Calculated properties

With PBE+D3(BJ), we obtain for SmSI-type HfNCl ((0001)-plane biaxial strain: +0.5%) a volume per atom of 17.0 Å³/atom.

With r²SCAN+rVV10, we obtain for InBN2 [P-6m2] a volume per atom of 15.0 Å³/atom.

Calculations on In3AlN4 [R3m] with DFT-PBEsol yield a volume per atom of 14.2 Å³/atom.

With PET-OMAD-S (machine-learned potential), we obtain for SnSi7 [Cm] a volume per atom of 21.6 Å³/atom.